Calculations on Bi2Ta3NbGe4Sb2 [I4mm] with GGA-PBE (remark: doubtful: it includes the strain energy of another functional's geometry) yield an energy of mixing from BiNb2Ge2Sb and BiTa2Ge2Sb in the P4mm structure of -2.898 meV/atom.